Computed values

r²SCAN run on amorphous Ga-Zn-O with Ga:Zn = 1:5, O atom (bonded to 4 Zn; 3.83 Å from the defect) at interstitial H (charge -1; as a hydroxyl; nearest metals Zn at 2.3 Å, Zn at 2.5 Å, Zn at 2.8 Å, Zn at 3.0 Å and Zn at 3.4 Å) (remark: not checked against measurements; a learned potential made the glass; metals trap two of the electrons, and in HSE06 such forms are almost never as stable as charge +1; includes a lasting rearrangement of the glass; without the cell's charged background, about 0.2 eV higher per unit of positive charge; with the core hole its sign may differ) finished: O 1s binding energy shift in the initial-state approximation, relative to the O mean in the pristine film = 0.15 eV, defect-induced initial-state shift in the O 1s binding energy of the same atom = -0.19 eV
DD-RSH-CAM run on stibnite (antimony sulfide), Ni in an interstitial position (remark: this charge state isn't settled) finished: r_min(Ni–S), charge state q = +3 = 2.38 angstrom, r_min(Ni–S), charge state q = +2 = 2.36 angstrom, r_min(Ni–S), charge state q = +1 = 2.29 angstrom, r_min(Ni–S), charge state q = -1 = 2.33 angstrom
RPBE on r²SCAN geometries run on tungsten [No. 223], vanadium diffusion via vacancies, on W's site, paired with a vacancy of W (remark: the same calculation in r2SCAN missed its lab check on differences between solutes) finished: activation energy for diffusion including vacancy formation, thermal equilibrium vacancies = 6.18 eV, activation energy for diffusion with a frozen-in vacancy concentration = 2.71 eV
HSE06 ΔSCF on r²SCAN geometries run on amorphous In-Ga oxide (In:Ga = 1:1), In atom (neighbours O at 2.01, 2.02, 2.11, 2.12 and 2.45 Å; nearest metal Ga at 3.04 Å), defect-free, quenched sample 7 (remark: not checked against measurements; a learned potential made the glass) finished: In 3d core-level shift (CLS) from the mean In binding energy in the pristine film = 0.08 eV
r²SCAN+rVV10 run on GaF₃(011̄2) (6-fold coordinated site), top Ga atom (originally bonded to 6 F) carrying 2 Me2amd (the surface has 2 F fewer; Me2amd = N,N'-dimethylacetamidinate), 2.01 nm² cell (remark: a state may be metastable) finished: q_Bader(Ga) = 2.04 e, total Bader charge on the ligands = -0.77 e, outward relaxation of the Ga atom = 0.27 angstrom, shortest Ga-surface bond distance, d_min = 1.87 angstrom, no. of Ga-surface bonds left = 4
r²SCAN run on amorphous In-Zn-O with In:Zn = 1:5, In atom (bonded to 5 O; 3.58 Å from the defect) at interstitial H (charge +1; as a hydroxyl; nearest metals Zn at 2.2 Å, Zn at 2.3 Å, Zn at 2.4 Å, Zn at 2.5 Å and Zn at 2.6 Å) (remark: such values missed their lab check, which had only other elements; a learned potential made the glass) finished: C_Q (e²qQ/h) of ¹¹⁵In = 157 MHz, electric field gradient asymmetry parameter = 0.56
PBEsol on rescaled r²SCAN geometries run on tungsten carbide [No. 187], freestanding 1.28-nm-thick (0001)-oriented thin film, 9 atomic layers, both faces W-terminated, with 6.8 Cl atoms/nm² adsorbed in an ordered layer on the top face (remark: not checked against measurements; the adsorbed atoms are so close that they probably repel and overlap) finished: adsorption energy per Cl atom relative to ½ Cl₂ (negative = bound, no ZPE) = -2.69 eV
r²SCAN+rVV10 run on a-HfO₂ with 6.7 surface OH sites per nm², band of the bend of OH bonded to two Hf (the 3rd highest in wavenumber of 6 such; one mode per cell) at the reacting site before the step O-H* + O-HfCl3* → (O)2HfCl2* + HCl (earlier: HfCl4 binds at O-H and loses Cl as HCl), 1.2 nm² cell (remark: not checked against measurements; one small patch, and a learned potential made the glass) finished: IR intensity per cell with the field normal to the surface = 54 km/mol
LDA run on ZrO₂, tetragonal, S.G. P42/nmc, cation sites 3.12% Ba and 3.12% W, stress-free, one quasi-random Zr30BaWO64 cell (remark: the same calculation in r2SCAN+rVV10 missed its lab check; functionals disagree widely) finished: average clamped static dielectric constant = 40.9, minimum principal static dielectric constant (clamped, constant strain) = 23.6, intermediate principal clamped static permittivity ε^S = 42.9, greatest principal value of the static relative permittivity tensor at zero strain change = 56.2
ωB97M-V/C-PCM//B3LYP-D4 run on wet-etch step in which H₃PO₄ in water breaks the In-O bond of the In₂O₃ cluster model InF₂(H₂O)-OIn(OH)₂(H₂O), 3 further explicit waters, etchant at 1 mol/L, a path on which the metal first binds the new group (remark: this method missed its lab check; includes the metal's uptake of water; the metal may hold too few waters; forms with a further bridge, which can be much lower, were left out) finished: relative Gibbs energy of the pre-reactive complex (25 °C, separated reactants as zero) = -124.2 kJ/mol, Gibbs energy of activation Δ‡G for TS1 measured from the isolated reactants (formation of the In-O bond, 25 °C) = -104.4 kJ/mol, G_rel of the intermediate after coordination of a new non-water ligand to the metal and before bond cleavage (25 °C, reference: separated reactants) = -143.8 kJ/mol, ΔG_TS2 (In-O breaking + H transfer, T = 25 °C, relative to the free reactants) = -104.2 kJ/mol, ΔGPC relative to isolated reactants (T = 25 °C) = -105.2 kJ/mol
rev-vdW-DF2 run on CoCl₂ adsorbed on the mixed aluminum/cobalt-terminated (110) face of CoAl already covered with 5.5 C₂H₅ species per square nanometer, 0.91 nm² cell (remark: the layer rearranges into a higher form than its reference, and a lower one may exist; the search may have missed a lower arrangement of the layer) finished: d_min(Co–Al), adsorbate Co to surface Al = 2.33 angstrom, shortest adsorbate-surface Co-Co bond length = 2.43 angstrom, d_min(Cl–Co), adsorbate Cl to surface Co = 2.28 angstrom, longest Co-Cl bond length in the adsorbate = 2.19 angstrom
HSE06 + transition-state theory with a kT/h prefactor run on regular Si-O bond near the interface of HfO2/nitrided SiO2 on Si(001), 1.4 Å into the amorphous SiO2 from interface 2, the first interface of SiO2 with HfO2, total charge 0, reaction: Si-O + H2 → Si-H + H-O (remark: one path at one site in one model; an end point may not be fully relaxed; the reactants have a lower arrangement; not checked against measurements) finished: log10 of the ZPE-corrected forward rate constant in s⁻¹ at 125 °C = -14.4, log10 of the ZPE-corrected forward rate constant in s⁻¹ at 400 °C = -3.0
r²SCAN+rVV10 run on Al₂S₂Se monolayer, α-In₂Se₃ structure, sulfur-aluminum-sulfur-aluminum-selenium from the bottom, relaxed from a polar start, fourfold metal below and sixfold above (remark: not checked against measurements) finished: VBM at Γ relative to the vacuum level above = -6.615 eV, conduction band edge at M with respect to the vacuum level above the slab = -5.120 eV
r²SCAN+rVV10 run on initially bare anatase TiO2(001), after adsorbing 7.0 HBr per nm², 1.28 nm² cell (remark: a rebuilt layer, which a real surface needn't reach; the starting surface has a lower form) finished: mean Bader charge of added Br bonded to 1 H = -0.23 e, average Br-H distance for added Br with 1 bonded H neighbors = 1.452 angstrom
r²SCAN on r²SCAN+rVV10 geometries run on (0001)-oriented hexagonal La₂O₃ with a hydroxylated surface carrying 10.0 OH sites per nm², surface O atom (bonded to H and 2 La; 0.1 Å above the adsorbate-free surface's top heavy atom) beside the adsorbed product of the step O-Zr(NEtMe)3* + H2O → O-Zr(NEtMe)2(OH)* + HNEtMe (earlier: Zr(NEtMe)4 binds at O-H and loses NEtMe as HNEtMe), coverage 0.83 per nm² (remark: one of several forms of this termination; the surface is metastable, as it has a lower form; the product may have lower forms; a little less sure, as it converged slowly) finished: O Bader charge (core-hole state, incl. hole charge) = -0.85 e
HSE run on 4H-silicon carbide, defect pair of a C interstitial and a C interstitial, net spin 1 μB at charge +1 and 0 μB at charge 0 finished: configuration-coordinate difference ΔQ between the q = +1 and q = 0 equilibrium geometries = 0.76 amu^½ Å, ΔR_max between charge states +1 and 0 = 0.08 angstrom